B2GP-PLYP-D3(BJ)//ωB97X-D3(BJ) run on gas-phase DEA pathway from In(NCO)3 to the fragment anion NCO⁻ and its neutral counterpart In(NCO)2 (remark: not checked against measurements) finished: thermodynamic threshold energy at 0 K = 0.02 eV
scalar-relativistic r2SCAN run on neutral Ge atom interacting with a neutral Ba atom in vacuum, lowest electronic state found, positive when Ba carries the partial positive charge finished: dipole moment at a separation of 0.3 Å = 1.79 D, dipole moment at a separation of 0.35 Å = 1.29 D, dipole moment at a separation of 0.4 Å = 0.17 D, dipole moment at a separation of 0.45 Å = -1.30 D, dipole moment at a separation of 0.5 Å = -2.17 D, dipole moment at a separation of 0.6 Å = 2.27 D
r2SCAN+rVV10 run on antipolar orthorhombic (Pbca) Hf0.5Zr0.5O2 with Nb on 12.5% of the cation sites and charge-compensating vacancies on 3.12% of the cation sites, cell and ions relaxed to zero stress, single Zr14Hf13Nb4O64 SQS cell finished: cell volume normalized per cation site = 32.95 Å³
r2SCAN+rVV10//rev-vdW-DF2 run on C14 TiZn2 (remark: not checked against measurements) finished: ΔfH at T = 298 K within the harmonic approximation = -0.306 eV per atom
optB88-vdW//rev-vdW-DF2 run on hafnium monosilicide (HfSi) (Pnma), (201) surface, outer planes as cut: Si/HfSi/Hf/Hf at depths of 0.0/0.6/1.2/1.4 Å, axes: 6.9 × 3.8 × 5.2 Å (remark: not checked against measurements) finished: vacuum work function = 4.6 eV
optB88-vdW//rev-vdW-DF2 run on adsorbed AlHF2 on Al/Ir-terminated IrAl(110) (remark: the same calculation in rev-vdW-DF2 missed its lab check; a bond is so stretched that an adsorbate may be little more than its pieces) finished: energy of adsorption (negative = exothermic) = -2.98 eV, formation energy (reference species: Al(s), HF(g), H2(g)) = -5.47 eV
HSE06 on r2SCAN geometries run on amorphous oxide with a metal composition of In:Ga:Zn = 1:1:2, In atom (bonded to 5 O at 2.08 to 2.16 Å), sample 3, generated by quenching, no defect introduced (remark: such values missed their lab check, which had only other elements; a learned potential made the glass) finished: ¹¹⁵In NQCC (C_Q) = 113 MHz
r2SCAN+rVV10 run on (Ca, Hf)-codoped w-AlN with Ca on 8.33% and Hf on 8.33% of cation sites, (0001) film, εxx = εyy = +1%, single SQS cell (Al40Ca4Hf4N48) finished: average effective coordination number of N = 3.7, d_mean(N), bond length = 1.926 Å